First-principles data

Formula	Symmetry	System	Method	Volume [Å³ per atom]
CuAuInAlTe4	I-4	+1.6% biaxial strain in the (110) plane	HSE06	30.9